| crystal | symmetry | case | measured | functional | remark | E_surf [J/m²] |
|---|---|---|---|---|---|---|
| In3As2Sb | I-4m2 | (100) surface, 8.9 Å film | - | PBEsol | - | 0.48 |
| α-cristobalite-like carbon dioxide(001) slab | - | 7.0 Å thin film | - | PBE+D4 | doubtful: it includes the strain energy of another functional's geometry | -0.45 |
| α-cristobalite silica(001) slab | P4₁2₁2, tetragonal | 8.9 Å thin film | SiO2 (amorphous): mean surface energy = 0.259 J/m² (296 K, surface enthalpy, dried precipitated silica gel, heat of solution calorimetry) | PBEsol | doubtful: it includes the strain energy of another functional's geometry | 2.02 |
| Au₂Cu(0001) slab | P3̄m1, trigonal | 13.3 Å thin film | - | PET-OMat-S (machine-learned potential) | - | 0.62 |
| TaW(010) slab | Cmmm, orthorhombic | 6.9 Å thin film | - | PBE | - | 2.83 |
| NbP₄Ta(010) slab | Cm, monoclinic | 9.7 Å thin film | - | PBEsol | - | 2.12 |
| sodium tellurite(100) slab | Pma2, orthorhombic | 21.2 Å thin film | - | PBE+D4 | doubtful: it includes the strain energy of another functional's geometry | 0.42 |
| AlAs₂Ga(112̄0) slab | P3m1, trigonal | 4.0 Å thin film | - | r2SCAN+D4 | - | 0.71 |
| Ca2Pd2Ge | Fdd2 | (100) surface, 4.9 Å film | - | PBE | doubtful: it includes the strain energy of another functional's geometry | 1.08 |
| iron(110) slab | Fm3̄m, cubic | 10.8 Å thin film | Fe (Im-3m): mean surface energy = 2.1 J/m² (generally measured just below the melting point) | LDA | doubtful: it includes the strain energy of another functional's geometry | 3.88 |
| D022 Ni₃V(100) slab | I4/mmm, tetragonal | 7.1 Å thin film | - | MEAM (force field) | - | 2.08 |
| wurtzite ZnSe | P63mc | (10-10) surface, 13.8 Å film | ZnSe (F-43m): surface energy = 0.6 J/m² ((110) face, fracture energy, fracture experiments) | PBEsol | - | 0.37 |